DFT results

| Formula | Space group | System | Theory | Remark | E_rel (reference: P31m ordering, 67% unlike pairs) [meV atom⁻¹] |
|---|---|---|---|---|---|
| In2GaAl3N6 | P31m | P31m order with 33% unlike pairs | PBEsol+D3(BJ) | doubtful: it includes the strain energy of another functional's geometry | 8.648 |